compound	space group	functional	range-separation parameter μ [Å⁻¹]
BaLa2ZnS5	#140	a fit to the RPA's screening (on r2SCAN's bands)	1.30
MgZnSeS	#156	a fit to the RPA's screening (on r2SCAN's bands)	1.20
B4C	#8	a fit to the RPA's screening (on r2SCAN's bands)	1.50
Ra3La4O9	#9	a fit to the RPA's screening (on r2SCAN's bands)	1.36
ScWN3	#161	a fit to the RPA's screening (on r2SCAN's bands)	1.45
In3AsSe3	#8	a fit to the RPA's screening (on r2SCAN's bands)	1.15
Ag2SnSeS2	#36	a fit to the RPA's screening (on r2SCAN's bands)	1.21
CuGa5Se8	C2	a fit to the RPA's screening (on r2SCAN's bands)	1.21
ZnRh2O4 spinel	-	a fit to the RPA's screening (on r2SCAN's bands)	1.45
RbAgHfTe3	#11	a fit to the RPA's screening (on r2SCAN's bands)	1.19
Sr3Ga2P4	#15	a fit to the RPA's screening (on r2SCAN's bands)	1.21
BiNbO4	#52	a fit to the RPA's screening (on r2SCAN's bands)	1.35
Na6ZnS4	P63mc	a fit to the RPA's screening (on r2SCAN's bands)	1.15
SrAlSiN3	Pmn21	a fit to the RPA's screening (on r2SCAN's bands)	1.40
Ag2HfTeO6	#146	a fit to the RPA's screening (on r2SCAN's bands)	1.41
MgBe2N2	#164	a fit to the RPA's screening (on r2SCAN's bands)	1.46